DFT results

Q: What does DFT-PBEsol give for rhombohedral NiCoFeMn (R3m, No. 160) (+3% biaxial strain in the (0001) plane)?
A: The strain along the (0001) plane normal is -1.346 %.

Q: What does DFT (LDA) give for tetragonal Sc2AsBi (P4/mmm, No. 123)?
A: The formation enthalpy is -1.02 eV atom⁻¹.

Q: What does r2SCAN+rVV10 give for triclinic C10H10Cl2CdN6O2 (P-1, No. 2)?
A: The calculated min. direct gap is 2.839 eV.

Q: What does DFT (r2SCAN) give for Ga4Al2N3AsP2 (R3) (+1.6% biaxial strain in the (0001) plane)?
A: The a-axis length is 6.169 Å, the c is 17.48 Å, the density ρ is 4.426 g/cm^3, the average nearest-neighbor distance ⟨d_NN⟩ is 2.085 Å, the shortest Al–neighbor distance in the first coordination shell is 2.056 Å and the maximum first-shell bond length around aluminum is 2.075 Å.